Simulation summary

At the DFT (r2SCAN) level, Al$_7$As$_4$Li$_2$Si$_3$ (space group No. 119) shows a crystallographic density D$_x$ of 2.93 g/cm^3, an atomization energy per atom of 3.72 eV/atom and an electronic DOS g(E$_F$) of 0.151 per eV per atom.